First-principles data

We ran r²SCAN on Mn_i diffusion in hexagonal hafnium (Hf) (No. 194) (remark: not checked against measurements) and found that its dissolution energy of Mn at the rate-limiting saddle point (reference: bulk manganese) is 2.48 eV.